DFT results

Calculations on Ta3NbO10 [Pmm2] with r²SCAN yield a hole mass (harmonic mean over directions) of 1.823 m_e. With r²SCAN, we obtain for tetragonal TaSbO5 [I4mm] (at 8 GPa) (remark: doubtful) a hole mass (harmonic mean over directions) of 1.435 m_e. Experimentally, C (diamond, Fd-3m) has a hole mass of 1.1 m_e (single crystal, 1e+16 carriers per cm³, 300 K, type IIb, p-type, optical). With GGA-PBE, we obtain for 4H diamond (carbon) a hole mass (harmonic mean over directions) of 0.481 m_e. With GGA-PBEsol, we obtain for orthorhombic CaZn3O4 [Amm2] (remark: doubtful: it relaxed to a cell whose proportions differ from the given one's by over 8%) a hole mass (harmonic mean over directions) of 0.620 m_e and an energy relative to the I-42m order of 41.80 meV/atom. Calculations on hexagonal Cu2ScAlO4 [P-6m2] (+3% biaxial strain in the (11-20) plane, other dimensions held) with GGA-PBEsol (remark: doubtful) yield a hole mass (harmonic mean over directions) of 2.448 m_e. With LDA, we obtain for tetragonal ordered Ba0.5Sr0.5TiO3 [I4mm] (+3% shear strain between [001] and [100]) a hole mass (harmonic mean over directions) of 1.133 m_e. Calculations on monoclinic ordered Zn3Mo0.5W0.5N4 [Pm] with GGA-PBEsol yield a hole mass (harmonic mean over directions) of 1.406 m_e. With revPBE, we obtain for orthorhombic TiZr2O6 [Immm] (remark: doubtful) a hole mass (harmonic mean over directions) of 0.674 m_e. Calculations on monoclinic Rb3GaP2 [C2/c] with GGA-PBE yield a hole mass (harmonic mean over directions) of 1.849 m_e. Calculations on tetragonal Cs2LiInCl6 [P4/mmm] (+1.6% biaxial strain in the (001) plane) with r²SCAN yield a hole mass (harmonic mean over directions) of 1.905 m_e. With GGA-PBEsol, we obtain for HfGeSiO6 [P2] (remark: doubtful) a hole mass (harmonic mean over directions) of 2.529 m_e. With GGA-PBEsol, we obtain for orthorhombic Si2As2O [Cmc21] a hole mass (harmonic mean over directions) of 0.602 m_e. Calculations on tetragonal ordered PbHf0.5Ti0.5O3 [P4mm] (+1.6% biaxial strain in the (110) plane, other dimensions held) with GGA-PBEsol yield a hole mass (harmonic mean over directions) of 0.543 m_e, an energy relative to the unstrained cell of 5.219 meV/atom and a mean in-plane stress, positive in tension of 4.135 GPa. Calculations on tetragonal YLuIn2O6 [I-42m] with GGA-PBE yield a hole mass (harmonic mean over directions) of 0.794 m_e. With r²SCAN, we obtain for orthorhombic Sb2O3 (antimony(III) oxide) [Fdd2] a hole mass (harmonic mean over directions) of 1.056 m_e. With GGA-PBEsol, we obtain for rhombohedral ScInGa2O6 [R3] (remark: doubtful) a hole mass (harmonic mean over directions) of 1.918 m_e.